Calculated properties

bixbyite In₂O₃ in Ia3̄, C_O defect, charge +3, spin 1/2, about C1 symmetry, nucleus: In with 5 O at 2.04 to 2.33 Å, 3.8 Å from the atom with the most spin / r2SCAN on HSE06 geometries (remark: this charge is never the stable one) / quadrupolar coupling constant CQ of ¹¹⁵In 363 MHz / integrated spin magnetization in the atom's Voronoi volume 0.032 electrons